Simulation summary

* titanium trichloride, two-dimensional crystal, in the unit cell of AlCl3: LDA work function 5.40 eV
* cobalt(II) bromide, two-dimensional crystal, in the unit cell of CoCl2: LDA (remark: doubtful) work function 4.68 eV
* ZrSnS2Se2, two-dimensional crystal: r²SCAN (remark: doubtful) work function 6.15 eV
* tantalum diselenide, two-dimensional crystal, uniaxial strain of -3% parallel to the shortest primitive vector: r²SCAN work function 5.46 eV
* WVS2Se2, two-dimensional crystal, uniaxial ΔL/L0 = +1% along the in-plane direction orthogonal to a shortest lattice vector: GGA-PBEsol (remark: doubtful) work function 5.77 eV
* Pt2VTe6, two-dimensional crystal: r²SCAN work function 5.10 eV
* Nb2CO2, two-dimensional crystal: PBE+SOC work function 5.67 eV
* MoHfSe4, two-dimensional crystal: r²SCAN work function 5.86 eV
* TaMoSe4, two-dimensional crystal: r²SCAN work function 5.58 eV
* SnCuO2, two-dimensional crystal: r²SCAN (remark: doubtful) work function 4.92 eV
* HfSnS2Se2, two-dimensional crystal: LDA (remark: doubtful) work function 6.33 eV
* Sn2TaHfS8, two-dimensional crystal, in-plane strain: -1.5%, biaxial: GGA-PBEsol work function 5.63 eV
* WReSSe3, sheet: GGA-PBEsol (remark: doubtful) work function 4.15 eV
* Sn4Se3S3Te2, two-dimensional crystal: PBE+D3(BJ) (remark: doubtful) work function 5.28 eV
* Ta2Nb2OSe7, sheet: LDA (remark: doubtful) work function 5.03 eV
* hafnium ditelluride, two-dimensional crystal, in-plane strain: +1%, biaxial: GGA-PBE work function 4.72 eV